- Pd5Ag6 in C2/m: DFT-r2SCAN DOS at the Fermi level 0.35 per eV per atom
- ScPd2Zn2 in C2/m: DFT-r2SCAN DOS at the Fermi level 0.37 per eV per atom
- Sm₃Zn₁₁ in Immm, orthorhombic: DFT-r2SCAN DOS at the Fermi level 0.44 per eV per atom
- Ti3NbMn8 in P3m1: DFT-r2SCAN DOS at the Fermi level 0.52 per eV per atom
- CrPd₁₅Zn₄ in P4/mmm, tetragonal: DFT-r2SCAN DOS at the Fermi level 1.03 per eV per atom
- LaAu₃Zn in Pnma, orthorhombic: DFT-r2SCAN DOS at the Fermi level 0.44 per eV per atom
- TmTc2 in P63/mmc: DFT-r2SCAN DOS at the Fermi level 1.11 per eV per atom
- La₂Co₅Zn₁₂ in R3̄m, rhombohedral: DFT-r2SCAN DOS at the Fermi level 0.44 per eV per atom
- SrMgAgGa₂ in Imm2, orthorhombic: DFT-r2SCAN DOS at the Fermi level 0.42 per eV per atom
- Bi₂CuMnSe₅ in Cmc2₁, orthorhombic: r²SCAN+rVV10 DOS at the Fermi level 0.34 per eV per atom
- CaY₂Au₂ in P4/mbm, tetragonal: DFT-r2SCAN DOS at the Fermi level 0.97 per eV per atom
- Sr₂ZnGa₃ in Cm, monoclinic: DFT-r2SCAN DOS at the Fermi level 0.31 per eV per atom
- Sr₂Ir₂Si₂B in C2/m, monoclinic: DFT-r2SCAN DOS at the Fermi level 0.31 per eV per atom
- Sn₅SbTe₄ in I4/mmm, tetragonal: r²SCAN+rVV10 DOS at the Fermi level 0.24 per eV per atom
- Ba2PdPt3 in R-3m: DFT-r2SCAN DOS at the Fermi level 0.30 per eV per atom
- Ti₃NbMo in C2/m, monoclinic: DFT-r2SCAN DOS at the Fermi level 1.14 per eV per atom